Calculated properties

We ran harmonic transition-state theory on rev-vdW-DF2 on the surface step SiCl$_2$OC(CH$_3$)(CHC(CH$_3$)(O))* → acac* + SiCl$_2$* on the Ni/Si-terminated NiSi(111) surface (acac: acetylacetonate) (remark: this method missed its lab check on barriers) and found that its log10 of the backward rate constant in site⁻¹ s⁻¹ at 300 °C and unit coverages is 4.7. When the reaction Ru(tmm)(CO)3 → Ru(tmm)(CO)2* + CO (Ru(tmm)(CO)3 = tricarbonyl(trimethylenemethane)ruthenium) at a full inhibitor layer of ethanol (bound by EtOH + OH* → C2H5O* + H2O; 5.4 per nm²) on non-crystalline Al$_2$O$_3$ with 7.2 surface OH groups per square nanometer (1.11 nm² cell, gas at 10 Pa) is calculated with transition-state theory on optB88-vdW//r²SCAN+rVV10 (remark: not checked against measurements; from a constrained structure, not a true saddle; one patch of a glass that a learned potential made; the final products' energy is unknown; the slab has a lower form; with estimated vibrations), the log10(net TOF / s⁻¹) at 150 °C, without competing reactions is -52.0, the log10(net TOF / s⁻¹) at 250 °C, without competing reactions is -42.1 and the log10(net TOF / s⁻¹) at 350 °C, without competing reactions is -35.4. When the adsorbed-state dissociation Co(CH$_3$NC(CH$_3$)NCH$_2$)* → Co* + CH$_3$NC(CH$_3$)NCH$_2$* on CoAl(110) terminated by both Al and Co is calculated with r²SCAN+rVV10//rev-vdW-DF2 (remark: this method puts whole depositions too far uphill; the energy of spin polarization is rev-vdW-DF2's; the program warned about an electronic state; the slab's lower magnetic state isn't used), the surface reaction energy ΔE, each adsorbate in its own cell is 0.30 eV. We ran rev-vdW-DF2 on Ta in place of one Si atom 4.2 Å below the Si-terminated TaSi2(10-12) surface and found that its Ta height above the topmost atoms of the clean surface is -4.00 angstrom, its off-site displacement of Ta is 0.23 angstrom, its Ta–Si nearest-neighbour distance is 2.66 angstrom, its distance of the tantalum atom from the nearest neighboring tantalum atom is 2.70 angstrom, its Bader effective charge of Ta is 0.55 e and its largest shift in a host atom's position is 0.26 angstrom.